Computed values

hexagonal UCoGeH2 [P63/mmc] was studied in DFT (PBEsol), where its formation energy from the elements equals -0.41 eV per atom.

triclinic CaSm4CdNi2O12 [P-1] was studied in r2SCAN meta-GGA, where its formation energy from the elements equals -2.61 eV per atom.

KGdOF2 [Pnma] was studied in r2SCAN meta-GGA, where its formation energy from the elements equals -3.47 eV per atom.

Within r2SCAN meta-GGA, the (331) surface of Co2ZrIn [Fm-3m] is found to have a surface energy per unit area of 2.15 J/m2.

a trigonal Cu3Be5Fe2O5(11-21) slab [P3m1] was studied in r2SCAN meta-GGA, where its surface energy per unit area equals 1.63 J/m2.

cubic BaSrPdTiO6 [F-43m] was studied in r²SCAN+rVV10, where its shear modulus of elasticity equals 105 GPa and its Young's modulus equals 264 GPa.

The (010) surface plane of montroydite (HgO) was studied in r²SCAN+rVV10, where its valence band maximum below the vacuum level equals 5.86 eV.

BiAsO3 [P21/c] was studied in r2SCAN meta-GGA, where its net magnetic moment μ equals 0.00 μB per atom.

tetragonal Er2NiRhSb2 [P-4m2] was studied in r²SCAN+rVV10, where its theoretical density equals 9.55 g/cc, its decomposition energy ΔEd (compound minus competing phases) equals 29 meV/atom and its N(EF) equals 0.69 per eV per atom.

a tetragonal ZrZn2Al(110) slab [P4/mmm] was studied in DFT (PBEsol), where its vacuum work function equals 4.10 eV.

tetragonal Ba2Nd2Hg2H [I-4] was studied in r²SCAN+rVV10, where its average volume per atom equals 31.1 A^3/atom.

A neutral vacant O site in monoclinic Y2GeO5 [C2/c] (O-rich limit) was studied in r2SCAN meta-GGA, where its E_f equals 4.14 eV.